The neutral V_Se defect in 1T-platinum diselenide (P-3m1, trigonal) (+1.6% biaxial (0001) strain, 27-atom supercell, Pt-rich conditions) was studied in DFT-PBE (remark: doubtful: it includes the strain energy of another functional's geometry), where its formation energy equals 1.48 eV.